Simulation summary

| compound | space group | case | functional | average volume per atom [A^3/atom] |
|---|---|---|---|---|
| ordered Sn0.1Si0.4Ge0.5 | I-4m2, tetragonal | +0.5% uniaxial strain along [110] | LDA | 22 |